Calculated properties

Compound, Space group, Functional, Remark, Result
Mg₄Au₂In, "R3̄m, rhombohedral", MACE-MPA-0 (machine-learned potential), without LO-TO splitting, top optical phonon 253 cm-1
HHgOF, "P2₁2₁2₁, orthorhombic", r²SCAN0, -, theoretical widest gap near the Fermi level 3.729 eV; theoretical gap between filled and empty levels 3.729 eV